Calculated properties

| Crystal | Space group | Theory | Result |
|---|---|---|---|
| BaCo2P2 | P3221, No. 154 | r²SCAN | average Bader volume per Ba atom 22.9 Å3; average Bader volume per Co atom 13.3 Å3; average Bader volume per P atom 18.8 Å3 |
| SrMnGaP | P4/nmm, No. 129 | r2SCAN+rVV10 | average Bader volume per Sr atom 20.1 Å3; average Bader volume per Mn atom 12.4 Å3; average Bader volume per Ga atom 28.5 Å3; average Bader volume per P atom 27.2 Å3 |
| La8As3Se4 | C2/m, No. 12 | r2SCAN+rVV10 | average Bader volume per La atom 26.3 Å3; average Bader volume per As atom 35.4 Å3; average Bader volume per Se atom 33.0 Å3 |
| TiTa3Mo | Cm, No. 8 | r²SCAN | average Bader volume per Ti atom 11.2 Å3; average Bader volume per Ta atom 18.5 Å3; average Bader volume per Mo atom 19.6 Å3 |
| Ag2Zn3Al2 | C2/m, No. 12 | r²SCAN | average Bader volume per Ag atom 19.4 Å3; average Bader volume per Zn atom 16.1 Å3; average Bader volume per Al atom 12.2 Å3 |
| GaPSe4 | P21/c, No. 14 | r2SCAN+rVV10 | average Bader volume per Ga atom 14.2 Å3; average Bader volume per P atom 15.1 Å3; average Bader volume per Se atom 32.3 Å3 |
| W3MoTe4Se4 | P-6m2, No. 187 | r2SCAN+rVV10 | average Bader volume per W atom 15.8 Å3; average Bader volume per Mo atom 14.4 Å3; average Bader volume per Te atom 28.5 Å3; average Bader volume per Se atom 25.2 Å3 |
| La2Mo2C3 | P21/c, No. 14 | r²SCAN | average Bader volume per La atom 21.3 Å3; average Bader volume per Mo atom 15.3 Å3; average Bader volume per C atom 13.9 Å3 |
| MoGa | P4/nmm, No. 129 | r²SCAN | average Bader volume per Mo atom 16.0 Å3; average Bader volume per Ga atom 14.5 Å3 |
| Y2Zn5Ga3 | Ibam, No. 72 | r²SCAN | average Bader volume per Y atom 16.7 Å3; average Bader volume per Zn atom 17.1 Å3; average Bader volume per Ga atom 19.9 Å3 |
| TiIr2Pt | P4/mmm | r²SCAN | average Bader volume per Ti atom 8.4 Å3; average Bader volume per Ir atom 16.5 Å3; average Bader volume per Pt atom 16.5 Å3 |
| PaIBr | C2/m, No. 12 | r2SCAN+rVV10 | average Bader volume per Pa atom 25.1 Å3; average Bader volume per I atom 38.0 Å3; average Bader volume per Br atom 30.4 Å3 |
| Ba3Pb(BO3)3 | R-3 | r²SCAN | average Bader volume per Ba atom 23.9 Å3; average Bader volume per Pb atom 18.0 Å3; average Bader volume per B atom 1.6 Å3; average Bader volume per O atom 15.7 Å3 |
| Tl4SnS3 | P4/ncc | r2SCAN+rVV10 | average Bader volume per Tl atom 28.4 Å3; average Bader volume per Sn atom 23.7 Å3; average Bader volume per S atom 26.6 Å3 |
| MgInBi | F-43m, No. 216 | r2SCAN+rVV10 | average Bader volume per Mg atom 7.6 Å3; average Bader volume per In atom 33.4 Å3; average Bader volume per Bi atom 45.6 Å3 |
| CaIn2 | P63/mmc | r²SCAN | average Bader volume per Ca atom 15.5 Å3; average Bader volume per In atom 32.8 Å3 |
| Sc9ZrIn2 | P4/mmm | r²SCAN | average Bader volume per Sc atom 17.4 Å3; average Bader volume per Zr atom 43.6 Å3; average Bader volume per In atom 40.6 Å3 |
| ZrCuSn | P63/mmc, No. 194 | r²SCAN | average Bader volume per Zr atom 15.9 Å3; average Bader volume per Cu atom 15.8 Å3; average Bader volume per Sn atom 24.0 Å3 |
| Rh5Ir2Pt5 | C2/m, No. 12 | r²SCAN | average Bader volume per Rh atom 13.4 Å3; average Bader volume per Ir atom 15.0 Å3; average Bader volume per Pt atom 15.3 Å3 |
| BaSi2TeO8 | C2/m, No. 12 | r²SCAN | average Bader volume per Ba atom 25.7 Å3; average Bader volume per Si atom 2.9 Å3; average Bader volume per Te atom 7.9 Å3; average Bader volume per O atom 16.0 Å3 |
| KNa2SbCl6 | R3, No. 146 | r2SCAN+rVV10 | average Bader volume per K atom 21.3 Å3; average Bader volume per Na atom 9.2 Å3; average Bader volume per Sb atom 19.4 Å3; average Bader volume per Cl atom 35.2 Å3 |
| TlNiPu2S4 | Cmcm | r²SCAN | average Bader volume per Tl atom 29.4 Å3; average Bader volume per Ni atom 12.9 Å3; average Bader volume per Pu atom 20.3 Å3; average Bader volume per S atom 26.4 Å3 |
| La2Ru3Ge | R-3m, No. 166 | r²SCAN | average Bader volume per La atom 19.6 Å3; average Bader volume per Ru atom 19.2 Å3; average Bader volume per Ge atom 16.4 Å3 |
| Rb2PbBe2F8 | R-3m, No. 166 | r²SCAN | average Bader volume per Rb atom 22.3 Å3; average Bader volume per Pb atom 21.1 Å3; average Bader volume per Be atom 1.3 Å3; average Bader volume per F atom 14.8 Å3 |
| Ca2Ni4ZnSn3 | P-4m2, No. 115 | r²SCAN | average Bader volume per Ca atom 14.1 Å3; average Bader volume per Ni atom 17.6 Å3; average Bader volume per Zn atom 17.1 Å3; average Bader volume per Sn atom 24.4 Å3 |
| CaMn2Ga9 | P6/mmm | r²SCAN | average Bader volume per Ca atom 16.0 Å3; average Bader volume per Mn atom 12.8 Å3; average Bader volume per Ga atom 18.9 Å3 |
| Sr2MnCl6 | P21/c, No. 14 | r2SCAN+U+rVV10 | average Bader volume per Sr atom 18.3 Å3; average Bader volume per Mn atom 10.9 Å3; average Bader volume per Cl atom 29.7 Å3 |
| Ac5As2O10Cl | C2/m, No. 12 | r²SCAN | average Bader volume per Ac atom 22.4 Å3; average Bader volume per As atom 16.4 Å3; average Bader volume per O atom 15.4 Å3; average Bader volume per Cl atom 31.6 Å3 |
| ZrRh6Zn5 | Cmmm, No. 65 | r²SCAN | average Bader volume per Zr atom 11.6 Å3; average Bader volume per Rh atom 16.9 Å3; average Bader volume per Zn atom 10.9 Å3 |
| Ba3SrAs2N | Immm, No. 71 | r2SCAN+rVV10 | average Bader volume per Ba atom 29.0 Å3; average Bader volume per Sr atom 19.0 Å3; average Bader volume per As atom 47.3 Å3; average Bader volume per N atom 17.4 Å3 |
| Y2Ni15Ru2 | R-3m, No. 166 | r²SCAN | average Bader volume per Y atom 13.9 Å3; average Bader volume per Ni atom 12.1 Å3; average Bader volume per Ru atom 15.0 Å3 |
| Na2BiInS4 | P2/m, No. 10 | r²SCAN | average Bader volume per Na atom 9.5 Å3; average Bader volume per Bi atom 21.2 Å3; average Bader volume per In atom 15.6 Å3; average Bader volume per S atom 31.1 Å3 |